DFT results

Task: estimate the r²SCAN result for Co<sub>4</sub>HfNbSi<sub>4</sub> (Cmmm).
Answer: mean separation ⟨d⟩ between niobium and its 16 closest neighbors 2.923 Å